With DFT-r2SCAN, we obtain for monoclinic La2Mn2Si2N (No. 12) a magnetic moment of 0.00 Bohr magnetons per atom.
With DFT-r2SCAN, we obtain for Sc31CrAg32 (Im-3m) a magnetic moment of 0.06 Bohr magnetons per atom.
With DFT-r2SCAN, we obtain for orthorhombic RbSbClF3 (No. 61) a magnetic moment of 0.00 Bohr magnetons per atom.
Calculations on V2SiO5 (I41/amd) with r²SCANh yield a magnetic moment of 0.00 Bohr magnetons per atom.
Calculations on tetragonal Sr4Bi2S (No. 139) with r²SCAN+rVV10 yield a magnetic moment of 0.00 Bohr magnetons per atom.
Calculations on monoclinic BiAsTe3 (No. 11) with r²SCAN+rVV10 yield a magnetic moment of 0.00 Bohr magnetons per atom.
Calculations on cubic Ti2MoZn (No. 225) with DFT-r2SCAN yield a magnetic moment of 0.00 Bohr magnetons per atom.
With r²SCANh, we obtain for orthorhombic Nb3GaN (No. 63) a magnetic moment of 0.00 Bohr magnetons per atom.
With DFT-r2SCAN, we obtain for rhombohedral CuTi6N4 (No. 166) a magnetic moment of 0.00 Bohr magnetons per atom.
Calculations on monoclinic GdB2O4(OH) (No. 4) with DFT-r2SCAN yield a magnetic moment of 0.00 Bohr magnetons per atom.
With DFT (LDA), we obtain for orthorhombic Lu2Ni2Al (No. 71) a magnetic moment of 0.00 Bohr magnetons per atom.
With DFT-r2SCAN, we obtain for Y3ScO6 (R-3) a magnetic moment of 0.00 Bohr magnetons per atom.
With DFT-r2SCAN, we obtain for A15 Mo3Ir a magnetic moment of 0.00 Bohr magnetons per atom.
Calculations on hexagonal LuPt2B (No. 180) with DFT-r2SCAN yield a magnetic moment of 0.00 Bohr magnetons per atom.
Calculations on TlSmW2O8 (C2/m) with DFT-r2SCAN (remark: 4f moments left out) yield a magnetic moment of 0.00 Bohr magnetons per atom.
Calculations on Dy5S4 (R-3m) with DFT-r2SCAN (remark: 4f moments left out; the magnetic order is undecided) yield a magnetic moment of 0.06 Bohr magnetons per atom.
Calculations on orthorhombic Ni3Rh2 (No. 71) with OFR2 yield a magnetic moment of 0.76 Bohr magnetons per atom.
With r²SCAN+rVV10, we obtain for tetragonal LaRuGe (No. 129) a magnetic moment of 0.00 Bohr magnetons per atom.
Calculations on monoclinic BiIn(BO3)2 (No. 5) with DFT-HSE06 yield a magnetic moment of 0.00 Bohr magnetons per atom.
With r²SCAN+rVV10, we obtain for cubic HgIn4Te3 (No. 215) a magnetic moment of 0.00 Bohr magnetons per atom.
With DFT-r2SCAN, we obtain for orthorhombic CaBN (No. 63) a magnetic moment of 0.00 Bohr magnetons per atom.
With DFT (LDA), we obtain for tetragonal CuAgAu2 (No. 123) a magnetic moment of 0.00 Bohr magnetons per atom.
Calculations on orthorhombic Ni2SiO4 (No. 62) with r²SCAN+U+rVV10 yield a magnetic moment of 0.00 Bohr magnetons per atom.
Calculations on monoclinic KC4O3N2H4Br (No. 14) with DFT-r2SCAN yield a magnetic moment of 0.00 Bohr magnetons per atom.
With r²SCAN+rVV10, we obtain for rhombohedral Bi2Sn3Se6 (No. 166) a magnetic moment of 0.00 Bohr magnetons per atom.
With r²SCAN+rVV10, we obtain for rhombohedral Sc2TlP (No. 166) a magnetic moment of 0.00 Bohr magnetons per atom.
With r²SCAN+rVV10, we obtain for triclinic Ag13Ga2 (No. 2) a magnetic moment of 0.00 Bohr magnetons per atom.
Calculations on hexagonal Ti5AgSn3 (No. 193) with DFT-r2SCAN (remark: the magnetic order is undecided) yield a magnetic moment of 0.24 Bohr magnetons per atom.
With DFT-r2SCAN, we obtain for orthorhombic WB a magnetic moment of 0.00 Bohr magnetons per atom.
Calculations on monoclinic Li2V3Si3O10 (No. 15) with r²SCAN+U (remark: the magnetic order is undecided) yield a magnetic moment of 0.17 Bohr magnetons per atom.
Calculations on orthorhombic FeAlB (No. 51) with DFT-r2SCAN yield a magnetic moment of 0.22 Bohr magnetons per atom.
With DFT-r2SCAN, we obtain for monoclinic La4Zn2N (No. 12) (remark: the magnetic order is undecided) a magnetic moment of 0.00 Bohr magnetons per atom.